Calculated properties

* ScOsGe (space group P-62m), (10-10) face, film thickness 6.0 Å: DFT (PBEsol) electronic DOS in a window of about ±0.2 eV centered on the Fermi energy 0.905 states/eV per atom
* CuSn2 (space group Pnma), (001) surface, 11.7 Å film: DFT (r2SCAN) (remark: doubtful) electronic DOS in a window of about ±0.2 eV centered on the Fermi energy 0.493 states/eV per atom